Compound	Case	Theory	Remark	Result
GaAs (F-43m) with 6.25% of the Ga atoms replaced by Pb (1.4×10²¹ cm⁻³)	host at its undoped r2SCAN lattice constants, with an ordered array of neutral impurities	DFT-r2SCAN	-	mean lattice strain Δa/a on cell relaxation 0.980 %; relative change in lattice parameter per unit dopant concentration 7.14 Å3
InP (F-43m) with Ca on 6.25% of the In sites (1.2×10²¹ cm⁻³)	periodic array of neutral dopants, at the undoped r2SCAN+rVV10 lattice	DFT-r2SCAN	not checked against measurements	mean lattice strain Δa/a on cell relaxation 0.517 %; relative change in lattice parameter per unit dopant concentration 4.22 Å3; calculated ΔE_g from dopant-induced strain only -0.091 eV
GaP:C (F-43m, N_C = 7.7×10²⁰ cm⁻³, 3.12% of P sites)	host at its undoped r2SCAN lattice constants, with an ordered array of neutral impurities	DFT-r2SCAN	not checked against measurements	mean lattice strain Δa/a on cell relaxation -0.497 %; relative change in lattice parameter per unit dopant concentration -6.44 Å3; calculated ΔE_g from dopant-induced strain only -0.025 eV
BAs (F-43m) with Sn on 6.25% of the B sites (2.3×10²¹ cm⁻³)	periodic array of neutral dopants, at the undoped r2SCAN lattice	DFT-r2SCAN	not checked against measurements	mean lattice strain Δa/a on cell relaxation 1.857 %; relative change in lattice parameter per unit dopant concentration 8.14 Å3; calculated ΔE_g from dopant-induced strain only 0.058 eV
ZnSe (F-43m) with 6.25% of the Se atoms replaced by As (1.4×10²¹ cm⁻³)	host at its undoped r2SCAN lattice constants, with an ordered array of neutral impurities	DFT-r2SCAN	not checked against measurements	mean lattice strain Δa/a on cell relaxation -0.045 %; relative change in lattice parameter per unit dopant concentration -0.32 Å3; calculated ΔE_g from dopant-induced strain only 0.006 eV